Simulation summary

Formula  Case  Method  Remark  Result
a-Ga2O3  one Kr atom, at one cell's lowest site, centred 1.38 Å from the nearest atom of the undisturbed glass, closest contact Kr to O 2.78 Å, at rest  r2SCAN+rVV10  a learned potential made the glass; bonds of the glass change  Bader charge of Kr 0.02 e; largest displacement of an atom of the glass 1.95 Å; strain energy of the glass 0.78 eV; strain energy that stays once the gas is removed 0.28 eV
a-GeSe2  one Kr atom, at one cell's lowest site, centred 3.34 Å from the nearest atom of the undisturbed glass, closest contact Kr to Se 3.67 Å, at rest  r2SCAN+rVV10  a learned potential made the glass  Bader charge of Kr -0.03 e; largest displacement of an atom of the glass 0.34 Å; strain energy of the glass 0.05 eV
a-Al2SiO5  one Kr atom, at one cell's bottleneck, in a ring of 5 Al, 1 Si and 6 O atoms, centred 1.09 Å from the nearest atom of the undisturbed glass, closest contact Kr to Al 2.42 Å, at the transition state  r2SCAN+rVV10  a learned potential made the glass; bonds of the glass change  Bader charge of Kr -0.02 e; largest displacement of an atom of the glass 2.01 Å; strain energy of the glass 4.23 eV